DD-RSH-CAM gives a Br substitutional on O in o-HfO2 [Pca21] (substitutional site 4a, first coordination shell 3 × Hf and 1 × O, average site-to-neighbour distance 2.21 Å) (remark: this charge state isn't settled) a distance from the Br atom to its nearest neighbour, Hf (charge +1) of 2.43 Å, a displacement of the Br atom from the lattice site (charge +1) of 0.35 Å, a distance from the Br atom to its nearest neighbour, Hf (charge -1) of 2.47 Å, a displacement of the Br atom from the lattice site (charge -1) of 0.32 Å, a distance from the Br atom to its nearest neighbour, Hf (charge -2) of 2.49 Å and a displacement of the Br atom from the lattice site (charge -2) of 0.30 Å.

ωB97X-D3(BJ) predicts that gaseous SiF3(OMe)⁻ (doublet, anion of: trifluoro(methoxy)silane) (remark: the ion is at best metastable) has a highest Hirshfeld spin population on one F atom of 0.11 and a Hirshfeld spin population on the methoxo ligand of 0.20.

RPBE on r2SCAN geometries gives Nb vacancy migration in NbC [Fm-3m] (self-diffusion) (remark: not checked against measurements; the ideal crystal is unstable in this method; activation energies built on it missed their lab check) a migration barrier (in all three dimensions) of 4.83 eV.

r2SCAN gives Ga_Ir at the (111) intrinsic stacking fault in Ir [Fm-3m] (remark: this method missed its lab check) a change in the fault energy per 1% of sites (estimated for a dilute random solution) of -19.1 mJ/m².

ωB97M-V/SMD//B3LYP-D4 predicts that the aqueous SiH3-Cl + H2O reaction (Si–Cl cleavage assisted by HF) (3 extra explicit H2O, [etchant] = 1 M, associative pathway) (remark: this method missed its lab check) has a gas-phase electronic part of the Gibbs energy barrier at 25 °C of 45.5 kJ/mol, a continuum solvation part of the Gibbs energy barrier at 25 °C of -57.4 kJ/mol, a zero-point part of the Gibbs energy barrier at 25 °C of -2.6 kJ/mol, a thermal enthalpy part of the Gibbs energy barrier at 25 °C of -1.3 kJ/mol and an entropic (-TΔS) part of the Gibbs energy barrier at 25 °C of 48.3 kJ/mol.

scalar-relativistic Hartree-Fock predicts that a pair of neutral Si and I atoms in vacuum (energy: CM frame, scattering: classical, potential: repulsive part, state: lowest found) (remark: not checked against measurements) has a momentum-transfer cross section (at 100 eV) of 4.46 Å², a momentum-transfer cross section (at 300 eV) of 2.55 Å², a momentum-transfer cross section (at 1000 eV) of 1.29 Å² and a momentum-transfer cross section (at 3000 eV) of 0.606 Å².

LAK + defect scattering theory predicts that off-center N on Pt's site in Pt2Al3 [P-3m1] (remark: not checked against measurements) has a residual resistivity in the dilute limit (averaged over directions) of 34.9 μΩ cm per at.%.

r2SCAN gives an O atom (bonded to 4 Zn; 3.96 Å from the defect) at interstitial H (charge -1; as a hydroxyl; nearest metals Zn at 2.5 Å, Zn at 2.7 Å, Zn at 2.8 Å, Ga at 2.9 Å and Ga at 3.0 Å) in amorphous Ga-Zn oxide (Ga:Zn = 1:2) (remark: such values missed their lab check; a learned potential made the glass; it may ionize in a larger cell; metals trap two of the electrons, and in HSE06 such forms are almost never as stable as charge +1) a quadrupole coupling C_Q of ¹⁷O of 2.92 MHz and a field-gradient asymmetry η of 0.51.

PBEsol predicts that polar o-HfO2 with 3.12% of the cations replaced by Cd and 1.56% of the O sites left vacant as compensation (zero stress, one Hf31CdO63 SQS supercell, coherent switching, oxygen moving across the cation planes, Pbcm pathway) (remark: the same calculation in r2SCAN+rVV10 missed its lab check; real films switch at far lower fields) has an intrinsic coercive field from the path's steepest slope (forward) of 18.3 MV/cm and an intrinsic coercive field from the path's steepest slope (backward) of 18.3 MV/cm.

rev-vdW-DF2 gives the reaction CH4* → CH3* + H* on Si-terminated ZrSi2(021) (axes c < a < b) (remark: this method missed its lab check) an activation barrier from the adsorbed reactant of 1.22 eV and an energy of the transition state relative to the gas-phase reactant of 1.09 eV.

HSE06 on r2SCAN geometries predicts that an O atom (bonded to 2 Ga and 2 Zn at 1.83 to 2.38 Å) in InGaZnO4 in the amorphous state (non-defective cell, melt-quench realization 6) (remark: such values missed their lab check; a learned potential made the glass) has a quadrupole coupling C_Q of ¹⁷O of -4.44 MHz.

HSE06-D3(BJ)//r2SCAN+rVV10 predicts that the etch step (*O)3Si(CH3) + HF(g) + H2O(g) → (*O)2SiF(CH3) + *OH + H2O(g) (HF breaking the Si-O back bond, with H2O as the proton's relay) on a-SiO2 (4.1 Si-CH3/nm²) (at the Si atom initially coordinated to three O at 1.61, 1.64 and 1.66 Å and one C at 1.84 Å, breaking the 1.66 Å bond, 1.45 nm² supercell) (remark: not checked against measurements; may include the release of crowding strain; one patch of a glass that a learned potential made; one site of one small amorphous model) has a reaction energy (from the separated reactants to the separated products) of -1.56 eV and a reaction energy (from the separated reactants to the adsorbed products, before desorption) of -2.21 eV.

ωB97M-V//ωB97X-D3(BJ) predicts that gaseous Nb(NMe2)5 (name: pentakis(dimethylamido)niobium) has a change in the cation's energy on relaxing from the neutral's geometry of -0.87 eV.

HSE06 ΔSCF on r2SCAN+rVV10 geometries predicts that a C atom (in C9H21O3Ti; bonded to H, O and 2 C; one of 3 alike) of the adsorbed product of the step O-H* + Ti(OiPr)4 → O-Ti(OiPr)3* + iPrOH on OH-terminated anatase TiO2(001) (4.7 terminal OH nm⁻²) (surface coverage 0.78 nm⁻²) (remark: not checked against measurements; the real surface's full reconstruction is left out; the product may have lower forms) has a core-level C 1s binding-energy shift (relative to C bonded to H, O and 2 C in gaseous Ti(OiPr)4) of -0.59 eV.

transition-state theory on rev-vdW-DF2//r2SCAN+rVV10 predicts that the reaction [C4H7O2]* + Hf(NMe2)4 → NMe2* + [C4H7O2]Hf(NMe2)3* (Hf(NMe2)4 = tetrakis(dimethylamido)hafnium) at a full inhibitor layer of butanoic acid (bound by nPrCOOH → C4H7O2* + ½ H2; 6.3 per nm²) on bare Ru(0001) (1.57 nm² cell, gas at 10 Pa) (remark: not checked against measurements; a surface atom is drawn up, over an unknown barrier; from a constrained structure, not a true saddle; its electronic state is in doubt; with estimated vibrations) has a log10 of the rate constant of the reaction from the adsorbed state in s⁻¹ (250 °C) of -79.3.

rev-vdW-DF2 gives the surface reaction CH2OH* → CH2* + OH* on the N termination of ε-phase TaN(10-11) (remark: this method missed its lab check) an activation barrier from the adsorbed reactant of 0.42 eV.